First-principles data

InLa3O6 in Cmc2_1; DFT (r2SCAN); shear modulus 45 GPa; modulus of elasticity 121 GPa
Cu6GeSi2S9 in Cc; DFT (r2SCAN); formation energy -0.51 eV atom⁻¹
CdBi2GeS6 in Pmn2_1; hybrid DFT (HSE06); calculated smallest valence-to-conduction band separation at the same k-point 2.81 eV; calculated energy gap including spin-orbit interaction 1.84 eV
AlPt2Sr2 in Fdd2; DFT (r2SCAN); formation energy -0.95 eV atom⁻¹
Zr2ThGe2N in Pmmn; DFT (r2SCAN); volume 18.2 Å³/atom
(331)-oriented GaZnNi2 surface in Fm-3m, spin-unpolarized; DFT (r2SCAN); surface energy γ 1.67 J m⁻²
Zn2PtTa4 in Cmmm; DFT (r2SCAN); net magnetization 0.00 μB/atom
CuLu3SiSe7 in P6_3; DFT (r2SCAN); crystallographic density Dx 7.22 g/cm³; E_compound − E_competing phases 55 meV per atom; atomisation energy per atom 4.68 eV atom⁻¹